Calculated properties

The reaction Mo(NMe2)4 → C8H23MoN4* + H* (by C-H scission, on the surface's metal atoms; Mo(NMe2)4 = tetrakis(dimethylamido)molybdenum) at a full inhibitor layer of bis(dimethylamino)dimethylsilane (bound by SiMe2(NMe2)2 → SiC4H12N* + C2H6N*; 1.1 per nm²), less one molecule per cell, on bare TiN(100) (1.78 nm² cell) was studied in r2SCAN+rVV10, where its QTAIM charge of the reacting Ti atom at the transition state equals 1.82 e, its QTAIM charge of the reacting C atom at the transition state equals 0.09 e and its QTAIM charge of the reacting H atom at the transition state equals -0.22 e.